First-principles data

* amorphous indium zinc oxide with an atomic In:Zn ratio of 1:5, Zn atom (bonded to 4 O; 3.65 Å from the defect) at an O vacancy holding one H (charge -1; as H on metal; the missing O was bonded to 2 In and 2 Zn; nearest metals Zn at 1.8 Å, In at 2.3 Å, In at 2.4 Å, Zn at 2.7 Å and Zn at 3.6 Å): DFT-r2SCAN (remark: such values missed their lab check; a learned potential made the glass; it may ionize in a larger cell; metals trap two of the electrons, and in HSE06 such forms are almost never as stable as charge +1) ⁶⁷Zn quadrupolar coupling constant C_Q -14.2 MHz, electric-field-gradient (EFG) asymmetry η 0.59
* the gas-phase dissociative electron attachment e⁻ + Co(CO)(NO)(NMe3) → Co(CO)(NMe3) + NO⁻: ωB97M-V//ωB97X-D3(BJ) (remark: not checked against measurements; spin-contaminated) thermochemical reaction threshold ΔE(0 K) 1.51 eV